Relaxed structures from a DFT study of the reaction CoCp2 → Co(C5H5)* + C5H5* (dissociative adsorption) on bare Al(111)

They can include metastable forms and reference structures, such as a clean host or a free molecule. Learned potentials proposed many of the starting structures, and made any amorphous part.

A slab (Al64C10CoH10, net moment 0.8 μB), relaxed in r2SCAN+rVV10 with the first 32 atoms held:
85
Lattice="11.281 0 0 -5.6405 9.7696 0 0 0 27.5" pbc="T T F"
Al 0 1.628 6
Al 2.82 1.628 6
Al 5.641 1.628 6
Al 8.461 1.628 6
Al -1.41 4.071 6
Al 1.41 4.071 6
Al 4.23 4.071 6
Al 7.051 4.071 6
Al -2.82 6.513 6
Al 0 6.513 6
Al 2.82 6.513 6
Al 5.641 6.513 6
Al -4.23 8.956 6
Al -1.41 8.956 6
Al 1.41 8.956 6
Al 4.23 8.956 6
Al 1.41 0.814 8.303
Al 4.23 0.814 8.303
Al 7.051 0.814 8.303
Al 9.871 0.814 8.303
Al 0 3.257 8.303
Al 2.82 3.257 8.303
Al 5.64 3.257 8.303
Al 8.461 3.257 8.303
Al -1.41 5.699 8.303
Al 1.41 5.699 8.303
Al 4.23 5.699 8.303
Al 7.051 5.699 8.303
Al -2.82 8.141 8.303
Al 0 8.141 8.303
Al 2.82 8.141 8.303
Al 5.641 8.141 8.303
Al 5.64 0.004 10.591
Al 8.463 0.003 10.592
Al 1.41 2.436 10.585
Al 4.234 2.439 10.589
Al 7.051 2.442 10.594
Al 9.869 2.437 10.588
Al -0.002 4.883 10.57
Al 2.826 4.882 10.573
Al 5.645 4.886 10.591
Al 8.455 4.885 10.587
Al -4.23 7.329 10.597
Al -1.415 7.33 10.586
Al 1.41 7.333 10.574
Al 4.238 7.332 10.587
Al -5.638 9.768 10.597
Al -2.822 9.768 10.597
Al 0 1.628 12.911
Al 2.823 1.629 12.91
Al 5.642 1.629 12.917
Al 8.46 1.629 12.918
Al -1.413 4.067 12.879
Al 1.415 4.07 12.88
Al 4.237 4.07 12.894
Al 7.052 4.07 12.917
Al -2.819 6.511 12.911
Al 0.001 6.514 12.881
Al 2.824 6.516 12.869
Al 5.643 6.514 12.915
Al -4.229 8.955 12.921
Al -1.408 8.956 12.914
Al 1.411 8.961 12.898
Al 4.231 8.956 12.916
H 1.811 3.339 16.137
C 1.488 4.368 16.124
H -0.742 4.197 16.171
C 0.135 4.826 16.172
C 2.324 5.511 16.198
H 3.403 5.508 16.232
C 0.137 6.255 16.151
C 1.489 6.678 16.212
H -0.733 6.893 16.176
H 1.835 7.699 16.255
Co 1.094 5.496 17.852
H 0.458 3.254 19.438
H 2.982 4.182 19.516
C 0.756 4.29 19.497
C 2.082 4.776 19.546
H -1.211 5.369 19.461
C -0.134 5.418 19.507
C 2.017 6.204 19.539
H 2.864 6.873 19.53
C 0.645 6.597 19.574
H 0.274 7.609 19.567

A slab (Al64C10CoH10), relaxed in r2SCAN+rVV10 with the first 32 atoms held:
85
Lattice="11.281 0 0 -5.6405 9.7696 0 0 0 27.5" pbc="T T F"
Al 0 1.628 6
Al 2.82 1.628 6
Al 5.641 1.628 6
Al 8.461 1.628 6
Al -1.41 4.071 6
Al 1.41 4.071 6
Al 4.23 4.071 6
Al 7.051 4.071 6
Al -2.82 6.513 6
Al 0 6.513 6
Al 2.82 6.513 6
Al 5.641 6.513 6
Al -4.23 8.956 6
Al -1.41 8.956 6
Al 1.41 8.956 6
Al 4.23 8.956 6
Al 1.41 0.814 8.303
Al 4.23 0.814 8.303
Al 7.051 0.814 8.303
Al 9.871 0.814 8.303
Al 0 3.257 8.303
Al 2.82 3.257 8.303
Al 5.64 3.257 8.303
Al 8.461 3.257 8.303
Al -1.41 5.699 8.303
Al 1.41 5.699 8.303
Al 4.23 5.699 8.303
Al 7.051 5.699 8.303
Al -2.82 8.141 8.303
Al 0 8.141 8.303
Al 2.82 8.141 8.303
Al 5.641 8.141 8.303
Al 5.645 0.01 10.547
Al 0.004 4.887 10.547
Al -1.412 7.319 10.54
Al 2.79 0.021 10.646
Al -1.378 2.422 10.578
Al 4.209 2.44 10.597
Al 7.045 2.453 10.572
Al 2.83 4.887 10.574
Al 5.635 4.887 10.597
Al 8.445 4.879 10.56
Al -4.24 7.345 10.583
Al 1.413 7.327 10.576
Al 4.231 7.321 10.578
Al 2.818 9.767 10.558
Al 0.02 0.006 10.66
Al 1.414 2.414 10.661
Al 8.451 1.62 12.827
Al -1.413 4.095 12.8
Al 1.413 4.109 12.832
Al -2.819 6.505 12.83
Al -1.379 8.933 12.76
Al 5.644 1.633 12.866
Al 4.225 4.082 12.918
Al 7.047 4.072 12.894
Al -0.004 6.519 12.87
Al 2.814 6.52 12.896
Al 5.629 6.515 12.911
Al 4.199 8.943 12.861
Al 1.401 8.958 12.875
Al 0.073 1.571 13.129
Al 2.829 1.667 13.147
Al -4.255 8.933 13.105
H -0.892 2.386 14.549
Co 1.451 0.761 14.99
H 4.287 0.328 15.344
C -0.239 1.922 15.358
H -2.954 7.931 15.376
C 3.314 0.27 15.81
H 0.77 3.909 15.827
C -3.185 8.889 15.817
H 9.515 0.319 15.882
C 0.055 3.159 16.137
C 9.988 1.249 16.168
C 2.724 1.267 16.628
C -4.303 9.183 16.636
H 3.124 2.248 16.831
H 6.146 8.529 16.846
C 1.509 0.735 17.123
C -0.747 3.198 17.231
C 9.699 2.014 17.25
H 0.803 1.265 17.739
H 8.961 1.789 18.008
H -0.769 3.984 17.974

A slab (Al64C10CoH10, net moment 0.6 μB), relaxed in r2SCAN+rVV10 with the first 32 atoms held:
85
Lattice="11.281 0 0 -5.6405 9.7696 0 0 0 27.5" pbc="T T F"
Al 0 1.628 6
Al 2.82 1.628 6
Al 5.641 1.628 6
Al 8.461 1.628 6
Al -1.41 4.071 6
Al 1.41 4.071 6
Al 4.23 4.071 6
Al 7.051 4.071 6
Al -2.82 6.513 6
Al 0 6.513 6
Al 2.82 6.513 6
Al 5.641 6.513 6
Al -4.23 8.956 6
Al -1.41 8.956 6
Al 1.41 8.956 6
Al 4.23 8.956 6
Al 1.41 0.814 8.303
Al 4.23 0.814 8.303
Al 7.051 0.814 8.303
Al 9.871 0.814 8.303
Al 0 3.257 8.303
Al 2.82 3.257 8.303
Al 5.64 3.257 8.303
Al 8.461 3.257 8.303
Al -1.41 5.699 8.303
Al 1.41 5.699 8.303
Al 4.23 5.699 8.303
Al 7.051 5.699 8.303
Al -2.82 8.141 8.303
Al 0 8.141 8.303
Al 2.82 8.141 8.303
Al 5.641 8.141 8.303
Al 8.462 -0.001 10.593
Al 1.409 2.44 10.582
Al 4.232 2.443 10.582
Al 7.054 2.443 10.588
Al 9.869 2.442 10.592
Al -2.82 4.885 10.595
Al -0.004 4.887 10.587
Al 2.823 4.888 10.583
Al 5.644 4.887 10.593
Al -4.23 7.327 10.597
Al -1.411 7.325 10.593
Al 1.41 7.328 10.592
Al 4.234 7.329 10.594
Al -2.822 9.766 10.59
Al 0.002 9.767 10.586
Al 5.641 9.767 10.595
Al 0.001 1.628 12.901
Al 2.825 1.629 12.894
Al 5.646 1.624 12.887
Al 8.463 1.628 12.916
Al -1.406 4.07 12.916
Al 1.412 4.074 12.878
Al 4.235 4.07 12.897
Al 7.055 4.069 12.912
Al -2.818 6.512 12.917
Al 0.003 6.512 12.915
Al 2.824 6.515 12.905
Al 5.643 6.512 12.92
Al -4.228 8.956 12.922
Al -1.408 8.952 12.902
Al 1.412 8.955 12.913
Al 4.233 8.956 12.916
H 1.286 2.489 15.785
H 5.405 2.971 15.826
H 4.013 0.68 15.941
H 2.653 4.797 15.884
C 5.113 2.449 16.726
C 1.553 3.032 16.68
C 2.272 4.246 16.732
C 4.376 1.246 16.787
Co 3.316 2.751 17.73
C 1.298 2.611 18.027
C 5.321 2.9 18.068
C 2.476 4.571 18.113
C 4.15 0.936 18.171
H 0.786 1.704 18.312
H 5.824 3.812 18.351
H 3.598 0.085 18.539
H 3.022 5.427 18.48
C 1.82 3.592 18.911
C 4.779 1.931 18.963
H 4.772 1.991 20.04
H 1.802 3.555 19.989

A slab (Al64C10CoH10, net moment 0.8 μB), relaxed in r2SCAN+rVV10 with the first 32 atoms held:
85
Lattice="11.281 0 0 -5.6405 9.7696 0 0 0 27.5" pbc="T T F"
Al 0 1.628 6
Al 2.82 1.628 6
Al 5.64 1.628 6
Al 8.461 1.628 6
Al -1.41 4.071 6
Al 1.41 4.071 6
Al 4.23 4.071 6
Al 7.051 4.071 6
Al -2.82 6.513 6
Al 0 6.513 6
Al 2.82 6.513 6
Al 5.64 6.513 6
Al -4.23 8.956 6
Al -1.41 8.956 6
Al 1.41 8.956 6
Al 4.23 8.956 6
Al 1.41 0.814 8.303
Al 4.23 0.814 8.303
Al 7.051 0.814 8.303
Al 9.871 0.814 8.303
Al 0 3.257 8.303
Al 2.82 3.257 8.303
Al 5.64 3.257 8.303
Al 8.461 3.257 8.303
Al -1.41 5.699 8.303
Al 1.41 5.699 8.303
Al 4.23 5.699 8.303
Al 7.051 5.699 8.303
Al -2.82 8.141 8.303
Al 0 8.141 8.303
Al 2.82 8.141 8.303
Al 5.64 8.141 8.303
Al 8.46 0 10.595
Al 1.408 2.442 10.569
Al 4.236 2.44 10.574
Al 7.054 2.443 10.592
Al 9.864 2.443 10.586
Al -2.82 4.887 10.597
Al -0.005 4.888 10.585
Al 2.821 4.891 10.574
Al 5.648 4.89 10.588
Al -4.228 7.326 10.597
Al -1.412 7.326 10.597
Al 1.409 7.332 10.59
Al 4.233 7.33 10.592
Al -2.82 9.763 10.585
Al 0.003 9.767 10.591
Al 5.638 9.763 10.587
Al -0.004 1.625 12.875
Al 2.822 1.628 12.879
Al 5.645 1.626 12.898
Al 8.461 1.627 12.917
Al -1.41 4.069 12.908
Al 1.41 4.073 12.883
Al 4.234 4.073 12.872
Al 7.053 4.07 12.916
Al -2.818 6.513 12.922
Al 0.002 6.514 12.91
Al 2.822 6.519 12.897
Al 5.643 6.514 12.916
Al -4.231 8.956 12.91
Al -1.409 8.956 12.911
Al 1.411 8.956 12.918
Al 4.23 8.955 12.917
C 2.788 1.902 16.143
C 1.593 3.892 16.132
H 0.777 4.598 16.144
H 3.026 0.849 16.16
H 0.55 1.913 16.169
C 1.476 2.469 16.171
H 4.789 2.884 16.246
C 3.714 2.973 16.207
C 2.975 4.203 16.208
H 3.403 5.193 16.246
Co 2.474 3.072 17.85
H 0.516 1.829 19.42
H 3.019 0.839 19.522
C 2.75 1.883 19.546
C 1.423 2.411 19.479
H 4.721 2.923 19.546
C 1.497 3.836 19.534
C 2.868 4.188 19.538
H 0.662 4.517 19.497
H 3.267 5.19 19.525
C 3.643 2.979 19.551

A slab (Al64C10CoH10), relaxed in r2SCAN+rVV10 with the first 32 atoms held:
85
Lattice="11.281 0 0 -5.6405 9.7696 0 0 0 27.5" pbc="T T F"
Al 0 1.628 6
Al 2.82 1.628 6
Al 5.641 1.628 6
Al 8.461 1.628 6
Al -1.41 4.071 6
Al 1.41 4.071 6
Al 4.23 4.071 6
Al 7.051 4.071 6
Al -2.82 6.513 6
Al 0 6.513 6
Al 2.82 6.513 6
Al 5.641 6.513 6
Al -4.23 8.956 6
Al -1.41 8.956 6
Al 1.41 8.956 6
Al 4.23 8.956 6
Al 1.41 0.814 8.303
Al 4.23 0.814 8.303
Al 7.051 0.814 8.303
Al 9.871 0.814 8.303
Al 0 3.257 8.303
Al 2.82 3.257 8.303
Al 5.64 3.257 8.303
Al 8.461 3.257 8.303
Al -1.41 5.699 8.303
Al 1.41 5.699 8.303
Al 4.23 5.699 8.303
Al 7.051 5.699 8.303
Al -2.82 8.141 8.303
Al 0 8.141 8.303
Al 2.82 8.141 8.303
Al 5.641 8.141 8.303
Al 7.051 7.301 10.549
Al 2.799 0.004 10.557
Al 5.599 0.03 10.58
Al 8.442 0.019 10.567
Al 9.879 2.424 10.585
Al 1.4 2.451 10.595
Al 4.244 2.463 10.55
Al 7.059 2.458 10.581
Al -0.02 4.913 10.586
Al 2.799 4.922 10.57
Al 5.644 4.889 10.576
Al 8.453 4.865 10.567
Al -1.416 7.339 10.619
Al 1.364 7.336 10.613
Al 4.194 7.327 10.566
Al 5.629 9.767 10.601
Al 2.944 1.878 12.847
Al -1.37 3.982 12.847
Al -2.815 6.389 12.838
Al -4.371 8.726 12.823
Al 4.147 8.933 12.846
Al 1.311 9.026 12.832
Al 8.546 1.61 12.92
Al 5.734 1.7 12.859
Al 7.086 4.047 12.912
Al 4.273 4.148 12.852
Al 1.386 4.167 12.866
Al 5.588 6.45 12.882
Al 2.763 6.556 12.995
Al -1.577 9.077 12.994
Al 0.224 1.494 13.052
Al -0.08 6.584 13.158
Co 2.209 0.34 14.361
C 0.172 6.41 15.492
C 0.547 5.034 15.64
C 2.46 6.284 15.615
C 1.376 7.171 15.56
H 1.44 8.251 15.588
H -0.147 4.208 15.708
C 1.934 4.959 15.694
H -0.818 6.797 15.698
H 2.524 4.06 15.797
H 3.497 6.561 15.75
H -3.578 7.759 15.972
C -3.496 8.835 16.005
H -1.281 9.187 16.023
C -2.283 9.589 16.006
C 3.019 1.204 16.071
C 1.6 1.305 16.102
H 3.724 2.021 16.112
H 5.652 9.497 16.073
C -4.58 9.753 16.059
H 1.029 2.217 16.179

A slab (Al64C10CoH10), relaxed in r2SCAN+rVV10 with the first 32 atoms held:
85
Lattice="11.281 0 0 -5.6405 9.7696 0 0 0 27.5" pbc="T T F"
Al 0 1.628 6
Al 2.82 1.628 6
Al 5.641 1.628 6
Al 8.461 1.628 6
Al -1.41 4.071 6
Al 1.41 4.071 6
Al 4.23 4.071 6
Al 7.051 4.071 6
Al -2.82 6.513 6
Al 0 6.513 6
Al 2.82 6.513 6
Al 5.641 6.513 6
Al -4.23 8.956 6
Al -1.41 8.956 6
Al 1.41 8.956 6
Al 4.23 8.956 6
Al 1.41 0.814 8.303
Al 4.23 0.814 8.303
Al 7.051 0.814 8.303
Al 9.871 0.814 8.303
Al 0 3.257 8.303
Al 2.82 3.257 8.303
Al 5.64 3.257 8.303
Al 8.461 3.257 8.303
Al -1.41 5.699 8.303
Al 1.41 5.699 8.303
Al 4.23 5.699 8.303
Al 7.051 5.699 8.303
Al -2.82 8.141 8.303
Al 0 8.141 8.303
Al 2.82 8.141 8.303
Al 5.641 8.141 8.303
Al 7.051 7.301 10.549
Al 2.799 0.005 10.558
Al 5.598 0.03 10.581
Al 8.442 0.02 10.567
Al 9.879 2.425 10.583
Al 1.4 2.452 10.597
Al 4.244 2.464 10.552
Al 7.058 2.458 10.581
Al -0.019 4.915 10.589
Al 2.799 4.919 10.568
Al 5.644 4.889 10.577
Al 8.453 4.865 10.566
Al -1.415 7.339 10.622
Al 1.359 7.338 10.609
Al 4.197 7.328 10.563
Al 5.629 9.768 10.601
Al -1.369 3.982 12.843
Al -2.814 6.389 12.835
Al -4.372 8.725 12.822
Al 4.147 8.934 12.847
Al 1.31 9.024 12.833
Al 8.546 1.61 12.919
Al 5.734 1.7 12.86
Al 2.944 1.879 12.85
Al 7.086 4.048 12.912
Al 4.272 4.15 12.857
Al 1.388 4.168 12.872
Al 5.588 6.45 12.885
Al 2.762 6.558 12.956
Al -1.577 9.077 12.994
Al 0.225 1.494 13.052
Al -0.081 6.584 13.192
Co 2.211 0.336 14.36
C 0.161 6.42 15.487
C 0.511 5.036 15.64
C 1.38 7.16 15.58
H 1.463 8.238 15.608
H -0.199 4.223 15.698
C 1.895 4.938 15.716
C 2.443 6.255 15.656
H -0.821 6.823 15.704
H 2.468 4.029 15.826
H 3.486 6.511 15.785
H -3.533 7.749 15.968
C -3.472 8.827 16.003
H -1.263 9.219 16.025
C -2.272 9.603 16.007
C 3.005 1.211 16.072
C 1.583 1.286 16.101
H 3.695 2.04 16.116
H 5.665 9.448 16.068
C -4.572 9.724 16.056
H 0.996 2.187 16.179

A slab (Al64C10CoH10), relaxed in r2SCAN+rVV10 with the first 32 atoms held:
85
Lattice="11.281 0 0 -5.6405 9.7696 0 0 0 27.5" pbc="T T F"
Al 0 1.628 6
Al 2.82 1.628 6
Al 5.641 1.628 6
Al 8.461 1.628 6
Al -1.41 4.071 6
Al 1.41 4.071 6
Al 4.23 4.071 6
Al 7.051 4.071 6
Al -2.82 6.513 6
Al 0 6.513 6
Al 2.82 6.513 6
Al 5.641 6.513 6
Al -4.23 8.956 6
Al -1.41 8.956 6
Al 1.41 8.956 6
Al 4.23 8.956 6
Al 1.41 0.814 8.303
Al 4.23 0.814 8.303
Al 7.051 0.814 8.303
Al 9.871 0.814 8.303
Al 0 3.257 8.303
Al 2.82 3.257 8.303
Al 5.64 3.257 8.303
Al 8.461 3.257 8.303
Al -1.41 5.699 8.303
Al 1.41 5.699 8.303
Al 4.23 5.699 8.303
Al 7.051 5.699 8.303
Al -2.82 8.141 8.303
Al 0 8.141 8.303
Al 2.82 8.141 8.303
Al 5.641 8.141 8.303
Al 7.052 7.3 10.545
Al 2.798 0.009 10.554
Al 5.601 0.029 10.591
Al 8.445 0.019 10.577
Al 11.274 0.002 10.602
Al 9.877 2.42 10.578
Al 1.397 2.468 10.627
Al 4.24 2.458 10.555
Al 7.058 2.453 10.579
Al 0.002 4.899 10.607
Al 2.782 4.908 10.591
Al 5.645 4.888 10.568
Al 8.457 4.862 10.557
Al -1.427 7.341 10.595
Al 4.204 7.329 10.558
Al 1.37 7.351 10.586
Al -1.369 3.968 12.824
Al 4.279 4.139 12.833
Al -2.813 6.386 12.823
Al -4.362 8.729 12.812
Al 8.546 1.603 12.923
Al 5.742 1.697 12.862
Al 2.945 1.87 12.87
Al 7.091 4.046 12.904
Al 5.594 6.45 12.877
Al 2.764 6.566 12.914
Al 4.161 8.934 12.854
Al 1.33 9.026 12.863
Al -0.071 6.601 12.996
Al -1.553 9.07 12.974
Al 0.224 1.486 13.063
Al 1.389 4.175 13.084
Co 2.271 0.279 14.372
C 1.392 4.547 15.421
C 0.183 5.292 15.538
H 1.474 3.483 15.591
H -0.813 4.874 15.575
H 3.517 5.229 15.619
C 2.468 5.482 15.564
C 0.507 6.651 15.637
C 1.928 6.764 15.67
H -0.193 7.46 15.794
H 2.484 7.681 15.801
H -2.799 7.698 15.881
C 3.505 0.066 16.029
C -3.055 8.744 15.963
H 5.993 8.704 16.006
C -4.372 9.275 16.025
H -1.057 9.767 16.031
C 1.371 0.924 16.138
C 2.755 1.27 16.143
H 3.172 2.26 16.249
H 0.539 1.602 16.255

A slab (Al64C10CoH10), relaxed in r2SCAN+rVV10 with the first 32 atoms held:
85
Lattice="11.281 0 0 -5.6405 9.7696 0 0 0 27.5" pbc="T T F"
Al 0 1.628 6
Al 2.82 1.628 6
Al 5.64 1.628 6
Al 8.461 1.628 6
Al -1.41 4.071 6
Al 1.41 4.071 6
Al 4.23 4.071 6
Al 7.051 4.071 6
Al -2.82 6.513 6
Al 0 6.513 6
Al 2.82 6.513 6
Al 5.64 6.513 6
Al -4.23 8.956 6
Al -1.41 8.956 6
Al 1.41 8.956 6
Al 4.23 8.956 6
Al 1.41 0.814 8.303
Al 4.23 0.814 8.303
Al 7.051 0.814 8.303
Al 9.871 0.814 8.303
Al 0 3.257 8.303
Al 2.82 3.257 8.303
Al 5.64 3.257 8.303
Al 8.461 3.257 8.303
Al -1.41 5.699 8.303
Al 1.41 5.699 8.303
Al 4.23 5.699 8.303
Al 7.051 5.699 8.303
Al -2.82 8.141 8.303
Al 0 8.141 8.303
Al 2.82 8.141 8.303
Al 5.64 8.141 8.303
Al 2.828 0.005 10.549
Al -1.406 7.296 10.533
Al 0.033 0.014 10.608
Al 5.651 0.014 10.587
Al 8.49 0.027 10.577
Al 4.246 2.443 10.586
Al 7.044 2.437 10.607
Al 1.388 2.47 10.551
Al 9.859 2.451 10.572
Al 0.027 4.878 10.594
Al 2.821 4.914 10.588
Al 5.676 4.896 10.568
Al 8.463 4.871 10.568
Al -4.206 7.35 10.608
Al 1.454 7.329 10.562
Al 4.262 7.344 10.598
Al 2.698 1.863 12.821
Al 4.274 4.131 12.783
Al -2.82 6.396 12.846
Al -1.277 8.734 12.806
Al 1.484 8.965 12.804
Al 8.369 1.618 12.932
Al -0.098 1.698 12.854
Al -1.462 4.043 12.853
Al 6.995 3.995 12.929
Al 0.072 6.468 12.871
Al 5.716 6.566 12.914
Al 4.318 9.001 12.918
Al 2.891 6.562 13.017
Al -4.075 9.049 12.984
Al 5.413 1.495 13.074
Al 1.39 4.16 13.111
Co 3.381 0.314 14.354
C 1.409 4.531 15.501
H 3.641 4.557 15.533
C 2.707 5.1 15.52
C 2.581 6.502 15.538
C 0.476 5.613 15.627
C 1.192 6.807 15.646
H 1.181 3.492 15.693
H -0.595 5.5 15.726
H 3.393 7.205 15.673
H 0.782 7.802 15.734
H -4.034 8.451 15.918
C -3.228 9.169 15.948
C 2.271 0.816 16.047
H -1.415 7.869 15.964
C -1.837 8.861 15.985
C 4.52 0.317 16.093
H 1.331 1.347 16.063
C 3.57 1.384 16.133
H 5.593 0.426 16.165
H 3.802 2.432 16.234
